Calculated properties

compound	space group	case	theory	remark	result
vapor-phase conversion of GaF$_3$ to Ga((CH$_3$)$_3$CNH)F$_2$ by protonolysis with (CH$_3$)$_3$CNH$_2$ (byproduct HF)	-	-	PBE0-D3(BJ)//ωB97X-D3(BJ)	-	reaction enthalpy at 298 K 15.6 kJ/mol
AlN	-	iridium at the aluminum position, M$_{tot}$ = 2 μ_B at q = 0, M$_{tot}$ = 3 μ_B at q = -1	HISS	such values missed their lab check	vertical emission energy if radiative (electron capture at charge 0) 1.94 eV; vertical photoionization energy (electron release from charge -1) 4.03 eV; vertical emission energy if radiative (hole capture at charge -1) 2.58 eV; vertical photoionization energy (hole release from charge 0) 4.68 eV
surface-hydroxylated m-HfO$_2$($\bar{1}$11) (2.3 OH_t and 2.3 OH_br per nm²)	-	Al atom (in C3H8AlO2; bonded to 2 O, and to 2 O of the surface) of the adsorbed product of the step O-AlMe(OiPr)* + H2O → O-Al(OH)(OiPr)* + CH4 (earlier: AlMe2(OiPr) monomer binds at O-H and loses Me as CH4), surface coverage 0.76 nm⁻²	HSE06 ΔSCF on r2SCAN+rVV10 geometries	not checked against measurements; the product may have lower forms	core-level Al 2p3/2 binding-energy shift (relative to Al bonded to O and 2 C in gaseous AlMe2(OiPr)) -0.48 eV
amorphous ternary oxide containing indium and zinc in a mole ratio of 1 to 2	-	O atom (bonded to 1 In and 3 Zn; 3.94 Å from the defect) at interstitial H (charge -1; as H on metal; nearest metals Zn at 1.7 Å, Zn at 2.0 Å, In at 2.0 Å, In at 2.8 Å and Zn at 3.3 Å)	DFT (r2SCAN)	such values missed their lab check; a learned potential made the glass; it may ionize in a larger cell; usually not the lowest form at this charge	quadrupole coupling C_Q of ¹⁷O 1.87 MHz; field-gradient asymmetry η 0.70
the gas-phase oxidative addition CuCl + GeH4 → CuH(GeH3)Cl	-	-	ωB97M-V//ωB97X-D3(BJ)	this method missed its lab check on transition metals' reaction enthalpies; a species has a lower, rearranged form; a species is a high-lying triplet, not what would really form	reaction enthalpy at 298 K 185.6 kJ/mol; Gibbs energy of reaction at 100 °C and 1 bar 217.7 kJ/mol; Gibbs energy of reaction at 200 °C and 1 bar 226.6 kJ/mol; Gibbs energy of reaction at 300 °C and 1 bar 235.3 kJ/mol; Gibbs energy of reaction at 400 °C and 1 bar 243.8 kJ/mol
second transition structure for Ta-N bond cleavage by HF in aqueous solution, TaO(OH)$_2$-NHTaO(OH)$_2$ cluster for the oxidised surface of a nitride of Ta	-	3 further explicit waters, etchant at 1 mol/L, a path on which the metal first binds the new group; at this point: Ta-N breaks and H transfer	ωB97M-V/SMD//B3LYP-D4	-	Ta-N Wiberg bond order (bond to the leaving group) 0.05; intrinsic atomic orbital charge on the central Ta 1.96 e; intrinsic atomic orbital charge on the leaving N -0.88 e
CF$_3$CF$_2$CH$_2$O⁺ (rearranged) + H + 2e⁻ channel in the electron ionization of gas-phase C$_2$F$_5$CH$_2$OH	-	parent molecule: 2,2,3,3,3-pentafluoro-1-propanol	CCSD(T)//ωB97X-D3(BJ)	-	thermochemical threshold energy at 0 K 12.31 eV
the reaction Al(CH3)2Cl* → Al(CH3)Cl* + CH3* on Al/Ir-terminated IrAl(110) precovered with 7.8 CH3 per nm²	-	1.02 nm² cell	rev-vdW-DF2	the barrier may be too high, as the path starts above the reactants' lowest state; a structure isn't fully relaxed	Al-C distance in the transition state (breaking bond) 2.98 Å; magnitude of the transition state's imaginary frequency (rigid slab) 130 cm-1; net Bader charge on the adsorbate in the transition state 0.53 e; zero-point correction to the forward barrier -0.02 eV
the reaction HCHO* → HCO* + H* on Ru(0001) precovered with 2.9 tmm per nm²	-	1.02 nm² cell, tmm: trimethylenemethane	harmonic transition-state theory on rev-vdW-DF2	this method missed its lab check on clean surfaces' barriers	log10 of the forward rate constant in s⁻¹ (200 °C) 11.9; log10 of the forward rate constant in s⁻¹ (300 °C) 12.2; log10 of the forward rate constant in s⁻¹ (400 °C) 12.3
4H-SiC	-	nitrogen–magnesium defect pair (N$_{C}$–Mg$_{Si}$), 4H polytype, charge 0, spin 1/2, on the hexagonal site of C and the quasi-cubic site of Si, about C1 symmetry, nucleus: Mg with 3 C at 2.06 to 2.18 Å and 1 N at 2.07 Å, part of the defect, 2.18 Å from the atom with the most spin	hybrid DFT (HSE06)	the isotropic part lacks core polarization	isotropic ²⁵Mg hyperfine coupling a 5.66 MHz; axial ²⁵Mg hyperfine coupling b (A∥ = a + 2b) -3.39 MHz
amorphous In-Ga-Zn oxide (In:Ga:Zn = 3:1:1)	-	Zn atom (bonded to 3 O; to 4 O without the defect; 1.61 Å from the defect) at an O vacancy (charge 0; the missing O was bonded to 2 In and 2 Zn; nearest metals Zn at 1.6 Å, Zn at 1.8 Å, In at 1.8 Å, In at 2.5 Å and Zn at 3.7 Å)	DFT (r2SCAN)	such values missed their lab check; a learned potential made the glass	quadrupole coupling C_Q of ⁶⁷Zn -7.1 MHz; field-gradient asymmetry η 0.84
Rh	#225	solute element Mn at the (111)-oriented free surface, Mn dopant occupying a surface Rh lattice site at the step foot, one dopant per 8.0 Å step length, non-reconstructed (332) vicinal slab, 12.3 Å terraces, close-packed B-step with a triangular microfacet	DFT-PBEsol	-	height above the unrelaxed step edge -2.14 Å; offset from the unrelaxed step edge towards the lower terrace 0.80 Å; shortest Mn-Rh distance 2.56 Å
reaction Ir(C2H4)2(Cp)* + H* → Ir(C2H4)2* + CpH* on Ir(100)	-	-	rev-vdW-DF2	this method puts whole depositions too far uphill; a bond is so stretched that an adsorbate may be little more than its pieces	reaction energy (each species adsorbed separately) -3.41 eV
H-passivated Si(100)-2×1 surface made up of H–Si–Si–H dimers	-	band of the symmetric N-C stretch of CH2 bonded to C and N (mixed with the antisymmetric Hf-N stretch of N bonded to two C and Hf; skeletal bend at N bonded to two C and Hf; the lower in wavenumber of 2 such; one mode per cell) at the reacting site after the step Si-H* + Hf(NEt2)4 → Si-Hf(NEt2)3* + HNEt2, 1.2 nm² supercell	DFT-PBEsol	the product may have lower forms	mean length of the stretching bonds 1.448 Å
an antiparallel bilayer of MgCl2 on GaS in AbbA BaC stacking	-	sites lettered from the bottom, anions in capitals, strained to a common lattice	HSE06-D3(BJ) on r2SCAN+rVV10 geometries	not checked against measurements	electrostatic potential step (vacuum above minus below) 76.0 mV
GaAs	-	platinum at the gallium position, charge 0, spin 3/2, about Td symmetry, nucleus: Pt with 4 As at 2.44 Å, part of the defect and with the most spin	DD-PBE0 on HSE06 geometries	the ground state is unsure	net spin on the atom (in its Voronoi cell) 0.896 electrons
amorphous In-Ga-Zn-O (In:Ga:Zn = 3:2:1)	-	Ga atom (bonded to 4 O; 2.57 Å from the defect) at interstitial H (charge +1; as a hydroxyl; nearest metals Ga at 2.4 Å, Ga at 2.6 Å, Ga at 2.6 Å, In at 2.6 Å and In at 2.9 Å)	DFT (r2SCAN)	such values missed their lab check; a learned potential made the glass	quadrupole coupling C_Q of ⁷¹Ga -20.3 MHz; field-gradient asymmetry η 0.45
reaction Si2Cl6* → SiCl2SiCl3* + Cl* on Si-terminated C54-TiSi2(111) precovered with 3.3 (Cp) per nm²	-	1.82 nm² surface supercell	RPBE//rev-vdW-DF2	the barrier may be too high, as the path starts above the reactants' lowest state; the barrier may be too low, as DFT didn't follow the whole path; the reactant is unbound in this method, so this means little	activation barrier from the adsorbed reactant 2.15 eV
aqueous cleavage of the Si-Si bond of SiF-Si at a corner of a ten-atom cage cut from silicon and capped with H, as on a (111) face (a cluster model of silicon) by acid hydrolysis with H3O⁺	-	plus 3 explicit H2O, etchant conc. 1 M, proceeding directly with no adduct on a path other than the lowest found	LC-ωPBE-D3(BJ)/SMD//B3LYP-D4	this method missed its lab check; a structure keeps a stray imaginary mode; probably too high, as the hydronium must stay beside the bond	Gibbs energy barrier at 25 °C (largest rise from the reactants or any minimum reached first) 183.1 kJ/mol
amorphous Ga2O3	-	O atom (bonded to 3 Ga; 1.44 Å from the defect) at an O vacancy (charge 0; the missing O was bonded to 4 Ga; nearest metals Ga at 2.0 Å, Ga at 2.1 Å, Ga at 2.3 Å, Ga at 2.3 Å and Ga at 3.1 Å)	LAK on r2SCAN geometries	such values missed their lab check; a learned potential made the glass	quadrupole coupling C_Q of ¹⁷O 4.93 MHz
gas-phase dissociative ionization e⁻ + TeMe(NHtBu) → TeMe⁺ + NHtBu + 2 e⁻	-	-	r2SCAN-D4//ωB97X-D3(BJ)	not checked against measurements	thermochemical threshold energy at 0 K 10.15 eV
bare WC(0001), ending in W	-	ordered monolayer of the thiol C6H6S (R-SH → RS* + ½ H2, R = phenyl), coverage 4.55 molecules nm⁻², 2 per surface cell	optB88-vdW on rev-vdW-DF2 geometries	this kind of calculation missed its lab check; such changes were mostly too negative; noisy by about 0.05 eV	change in work function on coating -2.13 eV
amorphous ternary oxide containing indium and zinc in a mole ratio of 1 to 1	-	In atom (with a share of the trapped electrons; neighbours O at 2.07, 2.12 and 2.35 Å; nearest metal Zn at 2.63 Å; 3.38 Å from the defect) at interstitial H (charge -1; as a hydroxyl; nearest metals Zn at 2.4 Å, Zn at 2.5 Å, Zn at 2.6 Å, Zn at 2.8 Å and In at 3.3 Å)	DFT (r2SCAN)	such values missed their lab check, which had only other elements; a learned potential made the glass; it may ionize in a larger cell; metals trap two of the electrons, and in HSE06 such forms are almost never as stable as charge +1; the sign means little, as η is near 1	quadrupole coupling C_Q of ¹¹⁵In -357 MHz; field-gradient asymmetry η 0.90
clean W(110)	-	band of the Hf-Cl stretch of Cl bonded to Hf (one mode per cell) at the reacting site after the step HfCl4 → HfCl3* + Cl*, 1.1 nm² supercell	r2SCAN+rVV10	not checked against measurements; the product may have lower forms	infrared intensity (per cell, field normal to the surface) 22 km/mol
gaseous Ir(MeCp)(C2H4)	-	name: (ethylene)(methylcyclopentadienyl)iridium	G0W0@ωB97X-D3(BJ)//ωB97X-D3(BJ)	not checked against measurements	binding energy of occupied level 7 (counted from the highest, with levels of like energy grouped) 12.8 eV; binding energy of occupied level 8 (counted from the highest, with levels of like energy grouped) 13.2 eV; binding energy of occupied level 9 (counted from the highest, with levels of like energy grouped) 13.2 eV; binding energy of occupied level 10 (counted from the highest, with levels of like energy grouped) 13.8 eV; binding energy of occupied level 11 (counted from the highest, with levels of like energy grouped) 14.4 eV; binding energy of occupied level 12 (counted from the highest, with levels of like energy grouped) 14.8 eV
Cl-passivated Ge(110)	-	reaction SiH4(g) + Cl* → SiH3* + HCl(g) (exchange with a surface group; the two bonds swap partners) at a surface Ge atom, surface cell area 1.36 nm²	transition-state theory on rev-vdW-DF2//r2SCAN+rVV10	not checked against measurements; includes the strain of a crowded layer	log10 of the rate of crossing the barrier in s⁻¹ (from the gas at 1 Torr, per free site, 300 °C) -16.1; log10 of the rate of crossing the barrier in s⁻¹ (from the gas at 1 Torr, per free site, 400 °C) -13.3; log10 of the rate of crossing the barrier in s⁻¹ (from the gas at 1 Torr, per free site, 500 °C) -11.2; log10 of the rate constant of crossing the barrier in s⁻¹ (from the adsorbed state, 300 °C) -10.0; log10 of the rate constant of crossing the barrier in s⁻¹ (from the adsorbed state, 400 °C) -7.0; log10 of the rate constant of crossing the barrier in s⁻¹ (from the adsorbed state, 500 °C) -4.7
amorphous HfO$_2$ film on amorphous Al$_2$O$_3$	-	Al atom (bonded to 1 H at 1.77 Å and 4 O at 1.81 to 1.87 Å; bonded to the added H; 5.3 Å into the amorphous Al2O3 from the other interface) at interstitial H (charge -1; 4.7 Å into the amorphous Al2O3 from the interface) in a stack	PBEsol ΔSCF on HSE06 geometries	atoms' shifts narrowly missed their lab check; one small model of the interface; the frozen core made Al's shifts 12% off in test molecules	core-level Al 2p binding-energy shift (relative to the mean line inside the amorphous Al2O3 without the defect) -0.48 eV; initial-state part of the Al 2p shift (relative to the mean line inside the amorphous Al2O3 without the defect) -0.33 eV; final-state (screening) part of the Al 2p shift (relative to the mean line inside the amorphous Al2O3 without the defect) -0.15 eV
NbO(OH)₂-NHNbO(OH)₂ + H2O reaction (aq, Nb–N cleavage, cluster model of oxidized Nb nitride surface)	-	hydrolyzed in pure water, 3 more waters included explicitly	ωB97M-V/SMD//B3LYP-D4	this method missed its lab check; the metal has fewer neighbors than in many solids, so may react far more easily than its film; the metal may hold too few waters; ωB97M-V's barriers on metals are below measured ones; forms with a further bridge, which can be much lower, were left out	gas-phase electronic part of the Gibbs energy barrier at 25 °C 9.5 kJ/mol; continuum solvation part of the Gibbs energy barrier at 25 °C 29.3 kJ/mol; zero-point part of the Gibbs energy barrier at 25 °C -8.2 kJ/mol; thermal enthalpy part of the Gibbs energy barrier at 25 °C 1.6 kJ/mol; entropic (-TΔS) part of the Gibbs energy barrier at 25 °C -4.3 kJ/mol
As$_2$Se$_3$ in the amorphous state	-	reaction As-Se + NH3 → As-NH2 + H-Se of one molecule with one As-Se bond, at one 2.43 Å bond picked for a low transition state and for a low product, with the attacked As bonded to 3 Se, and the leaving Se to 2 As at an angle of 91° to the bond, before the molecule comes	r2SCAN+rVV10	a learned potential made the glass	Bader charge of the attacked As 0.51 e; Bader charge of the leaving Se -0.35 e
Al$_2$O$_3$ (bulk)	R-3c	etch reaction 1/2 Al2O3(s) + 3 HCl(g) + 2 CH3CN(g) → AlCl3(CH3CN)2(g) + 1.5 H2O(g)	rev-vdW-DF2//r2SCAN+rVV10	only r2SCAN+rVV10 has a lab check's verdict	overall reaction energy per atom removed -0.21 eV
formation of CH$_3$GeH$_2$SiH(CH$_3$)CH$_3$ from SiH(CH$_3$)$_3$ and GeH$_2$ via gas-phase insertion	-	-	CCSD(T)//ωB97X-D3(BJ)	the same calculation in ωB97M-V missed its lab check on activation energies; its basis overbinds saddles with such heavy atoms, so the barrier is probably too low	activation enthalpy at 298 K (from separated reactants, singlet path) 63.2 kJ/mol
zinc-blende ZnS	#216	vacancy–vacancy defect pair (V$_{S}$–V$_{S}$), charge +2, atom: Zn with 3 S at 2.23 to 2.26 Å, 2.9 Å from the defect	DFT (r2SCAN)	-	Bader charge of Zn (ground state) 0.91 e; change in the Bader charge of Zn (from the perfect crystal) -0.03 e